Computed values

Task: estimate the PBEsol result for the (100) CoPtSi2 surface (Pmn2_1) (thickness t = 10.3 Å).
Answer: mean distance to the closest neighbouring atom 2.275 angstrom, extent of the slab's atomic coordinates along the surface normal 8.450 angstrom and shortest nearest-neighbor distance 2.192 angstrom

Q: What does PBE give for the (11-20) Al2CS surface (R3m) (thickness t = 8.7 Å)?
A: The ionisation energy is 4.59 eV.

Task: estimate the r2SCAN result for Al2HfO5 (Cmcm).
Answer: theoretical density 5.912 g cm⁻³, mean distance to the closest neighbouring atom 1.876 angstrom, unit-cell parameter a 3.634 angstrom, b-axis lattice constant 9.504 angstrom, lattice parameter c 10.16 angstrom and avg. distance from Hf to its 6 NNs 2.071 angstrom

Task: estimate the HSE06@PBE result for an ultrathin sheet of BiBr3 (C2/m) (2L).
Answer: ionisation energy 7.63 eV

Q: What does vdW-DF2 give for the (110) LiPS3 surface (C2/m) (thickness t = 5.6 Å)?
A: The ionisation energy is 6.42 eV.

Task: estimate the HSE06@PBE result for the (111) fluorite CdF2 surface (thickness t = 6.2 Å).
Answer: CBM depth below vacuum 4.57 eV
In the lab, CdF2 (fluorite, Fm-3m) shows an electron affinity of 4 eV (single crystal, photoemission yield).

Task: estimate the PBEsol result for the (100) surface of SrPd2As2 (P4/nmm) (8.8 Å film).
Answer: electronic DOS in a window of about ±0.2 eV centered on the Fermi energy 0.507 states/eV per atom

Task: estimate the r2SCAN result for the (010) CaBAs surface (C2/m) (thickness t = 5.3 Å).
Answer: E_vac − EF 3.16 eV